First-principles data

According to DFT (r2SCAN), HfTiN [Pmn21, orthorhombic] (remark: metallic, and in good metals electrons carry most of the heat) has a Pugh's ratio B/G of 1.75, a longitudinal acoustic velocity of 6.08 km s⁻¹, a transverse sound velocity of 3.46 km s⁻¹, a Debye velocity of 3.84 km s⁻¹, a T_D of 477 K and a κ_L,min of 1.3 W/(m·K). At the DFT (r2SCAN) level, Y8CuAg2 [C2/m, monoclinic] (remark: metallic, and in good metals electrons carry most of the heat) shows a Pugh's ratio B/G of 2.33, a longitudinal acoustic velocity of 3.87 km s⁻¹, a transverse sound velocity of 2.02 km s⁻¹, a Debye velocity of 2.26 km s⁻¹, a T_D of 223 K and a κ_L,min of 0.48 W/(m·K).